Computed values

| formula | symmetry | method | result |
|---|---|---|---|
| Sn2GeSiO8 | I-4 | PBEsol | E_f -1.92 eV/atom |
| LiFeSSe | P3m1 | PBE | volume per atom 18.7 Å^3/atom |